Computed values

| Formula | Symmetry | System | Functional | Result |
|---|---|---|---|---|
| ZB gallium monoarsenide | - | temperature: 300, mass of: As, mass: 31.0 | Boltzmann equation in r2SCAN+rVV10, with As's mass set to 31 | mean lattice thermal conductivity at 300 K by the Boltzmann equation in r2SCAN, with one element's mass changed 89.87 W/(m K); lattice thermal conductivity in its best direction at 300 K by the Boltzmann equation in r2SCAN, with one element's mass changed 89.87 W/(m K); lattice thermal conductivity in its worst direction at 300 K by the Boltzmann equation in r2SCAN, with one element's mass changed 89.87 W/(m K); ratio of the best direction's lattice thermal conductivity to the worst's at 300 K by the Boltzmann equation in r2SCAN, with one element's mass changed 1.00; mean lattice thermal conductivity with one isotope of each element at 300 K by the Boltzmann equation in r2SCAN, with one element's mass changed 100.84 W/(m K); mean width of the phonons, as a share of their frequency, at 300 K by the Boltzmann equation in r2SCAN, with one element's mass changed 0.34 % |
| TiNbC2 | P4/mmm | - | DFT (PBEsol) | net magnetic moment 0.00 μB per atom |
| In6MoO12 | R-3 | - | r2SCAN meta-GGA | volume 12.3 Å³ per atom |
| KPo4Te3 | R-3m | - | r2SCAN+rVV10 | calculated band gap 0.00 eV |
| Ti2NbC2N | P-3m1 | spin-orbit: if heavy | r2SCAN meta-GGA | logarithmic mean energy of the phonons that couple 37.0 meV; London penetration depth without defects in r2SCAN, with any correction for spin-orbit coupling 44 nm; coherence length without defects in r2SCAN, with any correction for spin-orbit coupling 92 nm; spread of the superconducting gap over the Fermi surface in r2SCAN, with any correction for spin-orbit coupling 33 %; product of λ and the phonons' mean square energy in r2SCAN, with any correction for spin-orbit coupling 1317 meV² |
| TlBa2TaO6 | Fm-3m | - | HSE06 hybrid DFT | volume 14.9 Å³ per atom |
| MnIr8 | I4/mmm | - | r2SCAN meta-GGA | net magnetic moment 0.13 μB per atom |
| W6RuPt | Pm-3 | - | r2SCAN meta-GGA | shear modulus 120 GPa; Young's modulus 319 GPa |
| Pd2H3 | R-3c | (21-31)-oriented surface | r2SCAN meta-GGA | work function 5.30 eV |
| SnGeSeS | P21/m | - | r2SCAN's bands fitted to HSE06's (with spin-orbit coupling) | band gap of the bands used, in HSE06 with spin-orbit coupling 1.24 eV |
| HgIn | I41md | - | r2SCAN, for the best-conducting or the mean polarisation | energy of the lowest plasmon for the best-conducting or the mean polarisation 9.73 eV |
| Zn3FeSe4 | Pmm2 | - | r2SCAN meta-GGA | density 5.18 g/cm³; energy above competing phases 37 meV/atom; cohesive energy 3.10 eV/atom |